Relaxed structures from a DFT study of the gas-phase oxidative addition Rh(EtCp)(CO) + SiH2Cl2 → RhH(SiHCl2)(EtCp)(CO)

They can include metastable forms and fragments. Learned potentials proposed many of the starting structures.

A free molecule (8 C, 2 Cl, 11 H, 1 O, 1 Rh and 1 Si atoms, singlet), relaxed in ωB97X-D3(BJ):
24
pbc="F F F"
Rh -0.018 -1.227 0.059
C -1.63 2.017 -0.657
H -1.926 2.978 -1.106
H -2.448 1.693 0.007
H -1.535 1.278 -1.468
C -0.308 2.152 0.097
H -0.38 2.975 0.83
H 0.491 2.43 -0.607
C 0.121 0.909 0.829
C -0.665 0.135 1.76
H -1.707 0.329 2.019
C 0.139 -0.903 2.3
H -0.17 -1.645 3.034
C 1.423 -0.821 1.667
H 2.275 -1.474 1.849
C 1.416 0.319 0.798
H 2.255 0.667 0.196
C -1.533 -1.563 -0.965
O -2.456 -1.789 -1.597
Cl 1.257 0.271 -2.912
Si 1.199 -1.502 -1.831
H 0.76 -2.515 -2.814
Cl 3.176 -1.953 -1.423
H 0.266 -2.759 -0.064

The reactants' complex (8 C, 2 Cl, 11 H, 1 O, 1 Rh and 1 Si atoms, singlet), relaxed in ωB97X-D3(BJ):
24
pbc="F F F"
Rh 0.17 0.857 -0.103
C -2.261 -2.117 -0.884
H -2.401 -1.112 -1.314
H -1.68 -2.714 -1.604
H -3.249 -2.592 -0.781
C -1.555 -2.028 0.468
H -1.425 -3.042 0.889
H -2.187 -1.483 1.187
C -0.208 -1.362 0.417
C 0.715 -1.347 -0.634
H 0.579 -1.79 -1.62
C 1.879 -0.583 -0.214
H 2.764 -0.404 -0.825
C 1.716 -0.208 1.14
H 2.428 0.335 1.759
C 0.376 -0.566 1.496
H -0.083 -0.422 2.474
C -1.268 1.871 0.473
O -2.153 2.495 0.847
Cl 2.445 4.664 -1.423
Si 1.513 3.099 -0.381
H 0.642 3.856 0.53
H 2.692 2.401 0.153
Cl 0.549 2.192 -2.05
